At the OFR2 level, Cu2AgAuGa4O8 (space group C2/m) (remark: doubtful: it includes the strain energy of another functional's geometry) shows a mixing enthalpy with respect to R-3m AgAu3Ga4O8 and R-3m Cu3AgGa4O8 of 1.458 meV/atom.